Simulation summary

- Mg<sub>5</sub>S<sub>3</sub>SeTe (space group Imm2): r2SCAN+D3(BJ)+SOC average volume per atom 25 Å^3/atom
- PdNiCaSi<sub>2</sub> (space group I-4m2): DFT-PBEsol (remark: without LO-TO splitting) highest optical phonon frequency at Γ 389 cm⁻¹
- Bi<sub>2</sub>Ca<sub>2</sub>Sr<sub>2</sub>S (space group I4/mmm): DFT-PBEsol (remark: without LO-TO splitting) highest optical phonon frequency at Γ 397 cm⁻¹
- Ir3Pb2Al (space group P4/mmm): DFT-r2SCAN density of electronic states g(E) within roughly 0.2 eV on either side of the Fermi level 0.406 states/eV per atom
- ordered Sr<sub>0.8</sub>Ba<sub>0.2</sub>S (space group I4/mmm), on the lattice of Sr4PbS5: r2SCAN+SOC calculated E<sub>g</sub> 2.6 eV
- AlCa (space group Cmcm): DFT-PBEsol density ρ 2.136 g/cm^3, nearest-neighbor distance averaged over all atoms 2.956 Å, lattice parameter a 3.796 Å, unit-cell edge length b 12.01 Å, lattice parameter c 4.574 Å, average distance from the Ca site to its 7 nearest neighbors 3.218 Å
- RuPdNi2 (space group P4/mmm), on the lattice of MnPdNi2: DFT-PBEsol density of electronic states g(E) within roughly 0.2 eV on either side of the Fermi level 1.631 states/eV per atom, mean carrier speed at the Fermi energy 2.738 10⁵ m/s, highest spin moment of any atom 0.000 μ_B
- CuRuP (space group F-43m): DFT-PBEsol formation enthalpy -0.3 eV per atom
- zinc blende ZnSe (space group F-43m), -3% uniaxial strain along [001]: DFT-HSE06 calculated minimum direct band gap 2.356 eV [expt.: unstrained ZnSe (F-43m): band gap 2.6 eV (300 K)]
- GaIn<sub>2</sub>SbAs<sub>2</sub> (space group I-4m2): DFT-r2SCAN average volume per atom 29 Å^3/atom
- RbKSe (space group P42/mmc): DFT-PBEsol average volume per atom 40 Å^3/atom
- TaWGeSi3 (space group P4mm), +1.6% biaxial strain in the (100) plane: DFT-r2SCAN lattice parameter c 8.195 Å, density ρ 9.862 g/cm^3, nearest-neighbor distance averaged over all atoms 2.662 Å, shortest Ta–neighbor distance in the first coordination shell 2.675 Å, maximum first-shell bond length around tantalum 2.786 Å, perpendicular strain ε<sub>⊥</sub> along the (100) normal -1.125 %